First-principles data

crystal; case; theory; remark; result
amorphous ternary oxide containing indium and gallium in a mole ratio of 1 to 1; Ga atom (bonded to 4 O at 1.82 to 1.90 Å), undefected host, quenched structure no. 7; r2SCAN with semicore states; "such values missed their lab check; a learned potential made the glass"; ⁷¹Ga NMR quadrupolar coupling parameter C_Q -15.7 MHz
amorphous In-Ga-Zn oxide (In:Ga:Zn = 1:1:2); "Ga atom (bonded to 4 O; 3.08 Å from the defect) at interstitial H (charge +1; as a hydroxyl; nearest metals In at 2.7 Å, In at 2.8 Å, Zn at 2.9 Å, Zn at 2.9 Å and Ga at 3.1 Å)"; r²SCAN; "such values missed their lab check; a learned potential made the glass"; "⁷¹Ga NMR quadrupolar coupling parameter C_Q -12.5 MHz; asymmetry parameter of the nuclear quadrupole interaction 0.71"
amorphous ternary oxide containing gallium and zinc in a mole ratio of 2 to 1; "Ga atom (bonded to 4 O; 3.92 Å from the defect) at an O vacancy (charge 0; the missing O was bonded to 2 Ga and 1 Zn; nearest metals Ga at 1.5 Å, Ga at 1.6 Å, Zn at 2.4 Å, Zn at 3.1 Å and Ga at 3.2 Å)"; r²SCAN; "such values missed their lab check; a learned potential made the glass"; "⁷¹Ga NMR quadrupolar coupling parameter C_Q -14.2 MHz; asymmetry parameter of the nuclear quadrupole interaction 0.38"
non-crystalline In–Ga–Zn oxide with [In]:[Ga]:[Zn] = 1:2:1; "Ga atom (bonded to 5 O; 3.17 Å from the defect) at interstitial H (charge +1; as a hydroxyl; nearest metals Ga at 2.4 Å, Ga at 2.5 Å, Zn at 2.9 Å, In at 3.1 Å and Ga at 3.2 Å)"; r²SCAN; "such values missed their lab check; a learned potential made the glass"; "⁷¹Ga NMR quadrupolar coupling parameter C_Q -21.4 MHz; asymmetry parameter of the nuclear quadrupole interaction 0.28"
amorphous ternary oxide containing gallium and zinc in a mole ratio of 1 to 1; "Ga atom (bonded to 4 O; 3.36 Å from the defect) at interstitial H (charge -1; as a hydroxyl; nearest metals Ga at 2.5 Å, Zn at 2.6 Å, Zn at 2.8 Å, Zn at 2.8 Å and Ga at 3.1 Å)"; LAK on r2SCAN geometries; "such values missed their lab check; a learned potential made the glass; metals trap two of the electrons; includes a lasting rearrangement of the glass"; ⁷¹Ga NMR quadrupolar coupling parameter C_Q -12.3 MHz
amorphous ternary oxide containing indium and gallium in a mole ratio of 1 to 2; "Ga atom (bonded to 4 O; 3.60 Å from the defect) at an O vacancy holding one H (charge +1; as H on metal; the missing O was bonded to 1 In and 2 Ga; nearest metals Ga at 1.7 Å, In at 2.0 Å, Ga at 2.6 Å, Ga at 3.3 Å and In at 3.4 Å)"; r²SCAN; "such values missed their lab check; a learned potential made the glass"; "⁷¹Ga NMR quadrupolar coupling parameter C_Q -11.2 MHz; asymmetry parameter of the nuclear quadrupole interaction 0.42"
amorphous ternary oxide containing indium and gallium in a mole ratio of 1 to 5; "Ga atom (bonded to 5 O; 3.44 Å from the defect) at interstitial H (charge -1; as H on metal; nearest metals Ga at 1.6 Å, In at 2.0 Å, In at 3.3 Å, Ga at 3.4 Å and Ga at 3.5 Å)"; HSE06 on r2SCAN geometries; "such values missed their lab check; a learned potential made the glass; usually not the lowest form at this charge"; ⁷¹Ga NMR quadrupolar coupling parameter C_Q 15.0 MHz
amorphous ternary oxide containing gallium and zinc in a mole ratio of 5 to 1; "Ga atom (bonded to 4 O; 3.08 Å from the defect) at an O vacancy (charge 0; the missing O was bonded to 3 Ga; nearest metals Ga at 1.2 Å, Ga at 1.7 Å, Ga at 2.6 Å, Ga at 3.1 Å and Ga at 3.1 Å)"; HSE06 on r2SCAN geometries; "such values missed their lab check; a learned potential made the glass; includes a lasting rearrangement of the glass"; ⁷¹Ga NMR quadrupolar coupling parameter C_Q -13.5 MHz